First-principles data

- Na3InPa2Te6 (C2/m): hybrid DFT (HSE06) calculated lowest direct bandgap 0.93 eV
- Tl2CaIrO6 (P21/c): DFT (r2SCAN) average Bader volume per Tl atom 17.7 Å^3, average Bader volume per Ca atom 11.3 Å^3, average Bader volume per Ir atom 11.1 Å^3, average Bader volume per O atom 12.3 Å^3